compound; system; functional; remark; result
a-HfO2 with OH coverage of 6.7 nm⁻²; "surface O atom (bonded to 2 Hf, and to Hf of the adsorbate; 0.8 Å below the adsorbate-free surface's top heavy atom) beside reacted Hf(NEtMe)4 (turned into C12H33HfN4 (with H from the slab, on O)), surface coverage 0.42 nm⁻²"; r2SCAN ΔSCF on r2SCAN+rVV10 geometries; "its lab check passed, but had no case like this; one small patch, and a learned potential made the glass; other products may be lower"; "core-level O 1s binding energy (from the vacuum level of the adsorbate-free surface, calibrated to one measured line) 534.45 eV; core-level O 1s binding-energy shift (relative to the substrate's own line) 0.10 eV; initial-state part of the O 1s shift (relative to the substrate's own line) 0.02 eV; final-state (screening) part of the O 1s shift (relative to the substrate's own line) 0.08 eV"
low-cristobalite SiO2 (101) facet terminated by single silanols at 4.9/nm²; "O atom (in BrHOSb; bonded to H and Sb; accepting an H bond from O, donating an H bond to O) of the adsorbed product of the step O-SbBr2* + H2O → O-SbBr(OH)* + HBr (earlier: SbBr3 binds at O-H and loses Br as HBr), surface coverage 0.61 nm⁻²"; HSE06 ΔSCF on r2SCAN+rVV10 geometries; "its lab check passed, but had no case like this; the product may have lower forms; less sure, as electrons probably drifted into a level that the hole pulls down"; "core-level O 1s binding energy (from the vacuum level of the adsorbate-free surface, calibrated to one measured line) 537.79 eV; core-level O 1s binding-energy shift (relative to the substrate's own line) -0.16 eV"